Calculations on SnGeSe4 in P-3m1 (-1% biaxial strain in the (0001) plane) with r2SCAN+D3(BJ) yield a volume of 24.3 Å³/atom. Calculations on Zr3Ge3N8 in R3 with SevenNet-l3i5 (machine-learned potential) (remark: doubtful: it relaxed to a cell whose proportions differ from the given one's by over 8%) yield a shear modulus (Hill average) of 57.00 GPa, a Young's modulus (Hill average) of 147.6 GPa, an elastic constant C11 of 201.8 GPa, an elastic constant C12 of 77.14 GPa, an elastic constant C13 of 68.91 GPa and an elastic constant C33 of 247.0 GPa. With GGA-PBE, we obtain for V2Ta3C5 in C2/m a formation energy of -0.55 eV/atom. With GW (G0W0@PBE), we obtain for tetragonal ordered Hf0.5Zr0.5O2 in P-4m2, tetragonal ((100) plane strained biaxially by +2.4%) a computed smallest direct gap of 5.881 eV.